Simulation summary

Within r2SCAN meta-GGA, Ir4Pt in #87 is found to have a shear modulus of 201 GPa, a Young's modulus of 506 GPa, a Poisson ratio of 0.26, a density of 22.2 g/cm³, a hydrostatic bulk modulus of 356 GPa and a universal anisotropy index of 0.16.

Within r2SCAN meta-GGA, YbPtSi in #62 is found to have a shear modulus of 51.0 GPa, a Young's modulus of 135 GPa, a Poisson ratio of 0.32, a density of 12 g/cm³, a hydrostatic bulk modulus of 124 GPa and a universal anisotropy index of 0.27.